Calculated properties

With r2SCAN+U+rVV10, we obtain for Na4LiVI8 [Cmmm, No. 65] a sodium electric field gradient (Vzz) of 0.166 ×10²¹ V/m², an electric field gradient asymmetry η at the sodium nucleus of 0.80, an unsigned quadrupole coupling constant (QCC) of Na of 0.417 MHz, a position of the highest-frequency peak in the sodium NQR spectrum of 0.230 MHz, a lithium electric field gradient (Vzz) of -0.062 ×10²¹ V/m² and an electric field gradient asymmetry η at the lithium nucleus of 0.49.
Calculations on Nb3WMo4 [P4/mmm] with r2SCAN yield a tungsten electric field gradient (Vzz) of -1.55 ×10²¹ V/m², an electric field gradient asymmetry η at the tungsten nucleus of 0.00, a molybdenum electric field gradient (Vzz) of -1.73 ×10²¹ V/m², an electric field gradient asymmetry η at the molybdenum nucleus of 0.98, an unsigned quadrupole coupling constant (QCC) of Mo of 0.919 MHz and a position of the highest-frequency peak in the molybdenum NQR spectrum of 0.244 MHz.
With r2SCAN+rVV10, we obtain for SnON [C2/m, No. 12] a tin electric field gradient (Vzz) of -30.1 ×10²¹ V/m², an electric field gradient asymmetry η at the tin nucleus of 0.14, an oxygen electric field gradient (Vzz) of 2.16 ×10²¹ V/m², an electric field gradient asymmetry η at the oxygen nucleus of 0.04, an unsigned quadrupole coupling constant (QCC) of O of 1.34 MHz and a position of the highest-frequency peak in the oxygen NQR spectrum of 0.402 MHz.
With r2SCAN, we obtain for Ba2Ga3Al4Si [P-4m2, No. 115] a barium electric field gradient (Vzz) of 3.11 ×10²¹ V/m², an electric field gradient asymmetry η at the barium nucleus of 0.47, an unsigned quadrupole coupling constant (QCC) of Ba of 17.8 MHz, a position of the highest-frequency peak in the barium NQR spectrum of 9.20 MHz, a silicon electric field gradient (Vzz) of -3.98 ×10²¹ V/m² and an electric field gradient asymmetry η at the silicon nucleus of 0.00.